Simulation summary

* K2SO3 [P-3m1], holes: r²SCAN with spin–orbit coupling (remark: The holes are so heavy that they may hop rather than move in bands, which the calculation assumes) maximum S²σ/τ at 300 K 7.3 ×10¹⁰ W/(m K² s), maximum S²σ/τ at 600 K 11 ×10¹⁰ W/(m K² s), maximum S²σ/τ at 900 K 12 ×10¹⁰ W/(m K² s)
* YMgInS$_4$ [#74]: r²SCAN with spin–orbit coupling (remark: The undoped crystal's own electrons and holes change the coefficient by 10 μV/K or more up to 10¹⁸ per cm³ at 900 K, and the second set's often at heavier doping and lower temperature too. Those values hang on the gap, and on giving electrons and holes the same relaxation time. r2SCAN usually makes a gap too narrow. HSE06 gives these bands a gap of 1.69 eV) intrinsic σ/τ at 600 K 5.8e-05 ×10¹⁸ per Ω m s, intrinsic σ/τ at 900 K 0.0051 ×10¹⁸ per Ω m s
* CaMnSi [#129], silicon 2p core state, reference: silicon, in space group 227: r2SCAN meta-GGA VBM-referenced binding energy (BE) 98.03 eV, core-level shift (CLS) -0.76 eV, initial-state component of the XPS chemical shift -0.43 eV, final-state part of the XPS binding energy shift -0.34 eV
* Mg$_2$MnCr$_3$S$_8$ [#166]: r2SCAN meta-GGA frequency of the highest phonon mode 401 cm-1, mean vibrational frequency 244 cm-1, Debye temp. (from avg. phonon frequency) 468 K, largest phonon band gap 21 cm-1, zero-point vibrational energy (ZPVE) 45.4 meV per atom, specific heat c$_v$ at 298 K 0.597 J/g·K
* NH$_4$LiBeF$_4$ [#33], mobile holes (h⁺): r²SCAN with spin–orbit coupling (remark: The holes are so heavy that they may hop rather than move in bands, which the calculation assumes) Seebeck coefficient at 900 K and a carrier concentration of 1e+18 cm⁻³ 866 μV/K, Seebeck coefficient at 900 K and a carrier concentration of 1e+19 cm⁻³ 668 μV/K, Seebeck coefficient at 900 K and a carrier concentration of 1e+20 cm⁻³ 470 μV/K, Seebeck coefficient at 900 K and a carrier concentration of 1e+21 cm⁻³ 270 μV/K
* PtS$_2$ [#166], at 600 K: r²SCAN+rVV10 phonon thermal conductivity in the a direction inside one 100 nm grain 28 W/(m K), phonon thermal conductivity in the b direction inside one 100 nm grain 28 W/(m K), intragranular κ$_{lat}$ along the c axis (grain size 100 nm) 0.48 W/(m K)
* Ca2ZnSbN [P4/mmm]: r²SCAN with spin–orbit coupling (remark: The undoped crystal's own electrons and holes change the coefficient by 10 μV/K or more up to 10²¹ per cm³ at 300 K, up to 10²¹ at 600 K and up to 10²¹ at 900 K, and the second set's often at heavier doping and lower temperature too. Those values hang on the overlap, and on giving electrons and holes the same relaxation time. r2SCAN can close a real gap. HSE06 gives these bands no gap) Seebeck coefficient at zero doping and T = 300 K 15 μV/K, Seebeck coefficient at zero doping and T = 600 K 24 μV/K, Seebeck coefficient at zero doping and T = 900 K 23 μV/K
* Dy$_3$GaO$_6$ [#36], at 300 K: r2SCAN meta-GGA phonon thermal conductivity (κ$_{ph}$) 5.9 W/(m K), isotopically pure lattice thermal conductivity 5.9 W/(m K), phonon thermal conductivity for a grain size of 100 nm 3.5 W/(m K), thermal diffusivity of the lattice 2.4 mm²/s, constant-volume heat capacity 2.49 MJ/(m³ K), anharmonic linewidth/frequency (heat-capacity-weighted, %) 1.8
* Sm$_3$Ga$_5$O$_{12}$ garnet: r2SCAN meta-GGA Sm RMS displacement per axis at 0 K 0.030 Å, Ga RMS displacement per axis at 0 K 0.035 Å, O RMS displacement per axis at 0 K 0.052 Å
* Sr2MgMoO6 [P21/c]: r2SCAN meta-GGA centroid of the Sr-projected phonon DOS 124 cm-1, centroid of the Mg-projected phonon DOS 345 cm-1, centroid of the Mo-projected phonon DOS 274 cm-1, centroid of the O-projected phonon DOS 412 cm-1
* rock-salt BaSe [Fm-3m], electrons: HSE06 with spin–orbit coupling Seebeck coefficient at 600 K and a carrier concentration of 1e+18 cm⁻³ -584 μV/K, Seebeck coefficient at 600 K and a carrier concentration of 1e+19 cm⁻³ -386 μV/K, Seebeck coefficient at 600 K and a carrier concentration of 1e+20 cm⁻³ -197 μV/K, Seebeck coefficient at 600 K and a carrier concentration of 1e+21 cm⁻³ -60 μV/K
* gamma-NaAlO$_2$: r2SCAN meta-GGA frequency of the highest phonon mode 930 cm-1, ω$_{LO}$,max at Γ 930 cm-1, mean vibrational frequency 407 cm-1, Debye temp. (from avg. phonon frequency) 781 K, largest phonon band gap 126 cm-1, zero-point vibrational energy (ZPVE) 75.7 meV per atom